Calculated properties

We ran DFT-PBE on the (001) face of B1 MgS (10.4 Å slab) and found that its specific surface energy is 0.39 J m⁻². When the (11-20) face of TaTiCN (space group No. 160) (9.2 Å slab) is calculated with DFT-PBE (remark: doubtful: it includes the strain energy of another functional's geometry), the specific surface energy is 3.00 J m⁻². We ran PET-OMat-S (machine-learned potential) on the (010) face of VHfO4 (space group No. 65) (13.3 Å slab) and found that its specific surface energy is 0.76 J m⁻². We ran DFT-PBE on the (100) face of GeSc2SeTe3 (space group No. 44) (5.8 Å slab) and found that its specific surface energy is 0.09 J m⁻². We ran DFT-r2SCAN on the (0001) face of α-Li3Sb (16.7 Å slab) (remark: doubtful: it includes the strain energy of another functional's geometry) and found that its specific surface energy is 0.39 J m⁻². We ran PET-OMat-S (machine-learned potential) on the (11-20) face of ordered Cd0.75Zn0.25S0.5Se0.5 (space group No. 160) (8.2 Å slab) and found that its specific surface energy is 0.23 J m⁻². When the (10-10) face of SnKAs (space group No. 186) (10.7 Å slab) is calculated with rev-vdW-DF2, the specific surface energy is 0.66 J m⁻². We ran DFT-PBEsol on the (110) surface of zinc-blende BP (space group F-43m) (6.4 Å film) and found that its specific surface energy is 2.17 J m⁻². We ran DFT-PBE on the (11-20) face of Ti4CN3 (space group No. 166) (6.0 Å slab) and found that its specific surface energy is 2.90 J m⁻². We ran DFT-r2SCAN on the (010) face of SnCuAg2 (space group No. 6) (16.0 Å slab) (remark: doubtful: it includes the strain energy of another functional's geometry) and found that its specific surface energy is 0.68 J m⁻². We ran PET-OMAD-S (machine-learned potential) on the (001) face of Pt3Li2B (space group No. 212) (6.8 Å slab) and found that its specific surface energy is 1.65 J m⁻². We ran MACE-MPA-0 (machine-learned potential) on the (11-20) surface of ScCdInO4 (space group R3m) (7.0 Å film) and found that its specific surface energy is 0.90 J m⁻².